First-principles data

compound  space group  theory  calculated band gap [eV]  experiment
tetragonal OsBa<sub>3</sub>ON<sub>4</sub>  I4/mcm, no. 140  hybrid DFT (HSE06)  2.38  -
tetragonal ZnNa<sub>2</sub>S<sub>2</sub>  P-4m2, no. 115  hybrid DFT (HSE06)  2.92  -
rhombohedral Sn<sub>3</sub>Cs<sub>4</sub>Br<sub>12</sub>  R-3m, no. 166  r2SCAN+rVV10  0.67  -
hexagonal CdBr<sub>2</sub>  P6<sub>3</sub>mc, no. 186  hybrid DFT (HSE06)  4.06  CdBr2 (R-3m): band gap 4.5 eV
CsCl-type ThSb  -  DFT-PBE  0.00  -
hexagonal GdN  P6<sub>3</sub>/mmc, no. 194  DFT (r2SCAN)  0.00  GdN (phase not stated): optical gap 0.9 eV (film, 6 K, direct, majority spin, ferromagnetic phase, optical transmittance)
elpasolite BiNaCs<sub>2</sub>F<sub>6</sub>  Fm-3m, no. 225  PBE0  7.18  -
NiMnS2  Cm  hybrid DFT (HSE06)  2.35  -
tetragonal HgK<sub>2</sub>S<sub>2</sub>  I4/mmm, no. 139  hybrid DFT (HSE06)  3.02  -
Li2Mg3Te4  P-43m  HSEsol  3.35  -
orthorhombic Rb<sub>2</sub>O<sub>2</sub>  Cmce, no. 64  hybrid DFT (HSE06)  3.65  -
rhombohedral TaSn<sub>2</sub>ScO<sub>6</sub>  R3m, no. 160  hybrid DFT (HSE06)  3.60  -